First-principles data

r2SCAN+D3(BJ) run on ScIn2Se4 (R-3m, rhombohedral) finished: density of states within about 0.2 eV of the Fermi level = 0.505 states/eV per atom
MVS run on Mg6SnAl (P4/mmm, tetragonal), +1.5% equibiaxial strain in (100) finished: density of states within about 0.2 eV of the Fermi level = 0.340 states/eV per atom